{"compound": "CsWCl6", "space_group": "R-3", "method": "r²SCAN+U+rVV10 shifted to the HSE06 gap", "long-wavelength refractive index": 2.09, "high-frequency dielectric constant ε∞": 4.37, "index of refraction n for 589 nm light": 2.41, "long-wavelength birefringence": 0.011, "birefringence at 589 nm": 0.115, "direct absorption onset at α = 1 μm⁻¹ [eV]": 2.06}